amorphous-phase InGaZnO4, O atom (bonded to 2 In and 1 Ga at 1.83 to 2.06 Å), defect-free, melt-quenched sample 5; r²SCAN (remark: such values missed their lab check; a learned potential made the glass); ¹⁷O quadrupole coupling constant (C_Q) 5.39 MHz; η_Q 0.31